1. Zr in hcp Ru at the symmetric tilt grain boundary with boundary plane (10-13) and rotation axis [1-210], Ru substitutional site, 3.6 Å off the boundary plane, 1 solute/0.67 nm²: r2SCAN meta-GGA (remark: this method missed its lab check) segregation energy from substitutional solution in bulk ruthenium (negative when the solute is bound) -0.02 eV
2. interfacial Al at coincident Ru(0001)/TaN(0001) (WC type, N-terminated), on the most loosely packed Ru site, 1.01 nm²/solute, 16:13 matched surface cells, rotated 13.9°, TaN strained by 2.2%/2.2%: r2SCAN meta-GGA (remark: not checked against measurements; an idealized interface, with no sites tried inside the TaN) segregation energy from substitutional solution in bulk ruthenium (negative when the solute is bound) -0.28 eV
3. F solute at the coincidence interface between Ru(0001) and Ti(0001), 1 solute per 1.01 nm², 16:13 surface unit cell match, twist angle 13.9°, Ti strain 2.2% and 2.2%: DFT (PBEsol) (remark: not checked against measurements; an idealized interface, with no sites tried inside the Ti; a lower structure may exist; a lower, rearranged form isn't counted) solute binding energy at the most stable site relative to a substitutional site in bulk Ru, negative if bound -5.62 eV